Simulation summary

HSE06 hybrid DFT run on PbBeMgGeAs4 [No. 5] finished: calculated E_gap = 0.67 eV
revTPSS run on SrNiSeO6 [P312], on the lattice of SrNiTeO6 finished: calculated E_gap = 1.14 eV
evGW@r2SCAN run on Cd3Mg2S2Te3 [No. 160] finished: calculated E_gap = 1.76 eV
HISS run on Al4CuNiCo2 [No. 25] finished: calculated E_gap = 0.00 eV
DFT (PBEsol) run on AuPd3Lu [No. 1], ordering with P1 symmetry, 39% of pairs unlike finished: calculated E_gap = 0.00 eV
HSE06 hybrid DFT run on ZrTi5AlAs2 [Amm2], on the lattice of Hf5ZrAlAs2 finished: calculated E_gap = 0.00 eV
r2SCAN meta-GGA run on Ni2PdFe2Mn [No. 99] finished: calculated E_gap = 0.00 eV
HSE06 hybrid DFT run on Mo4Bi3LuN12 [No. 5] finished: calculated E_gap = 1.75 eV
rev-vdW-DF2 run on strontium iron molybdenum oxide (Sr2FeMoO6) [No. 123] finished: calculated E_gap = 0.00 eV; vs observed: Sr2FeMoO6 (double perovskite, P4/mmm): band gap = 0 eV (metallic, no gap)
optB88-vdW run on CdSn4Se5 [I4/m], +1.5% biaxial strain in the (001) plane finished: calculated E_gap = 0.00 eV
evGW0@r2SCAN run on ordered ZnS0.5Te0.5 [No. 122] finished: calculated E_gap = 2.89 eV; vs observed: ZnS0.5Te0.5 (alloy): band gap = 2.36 eV
mBEEF run on PtZnPb2O6 [R3], R3 order with 40% unlike pairs finished: calculated E_gap = 1.12 eV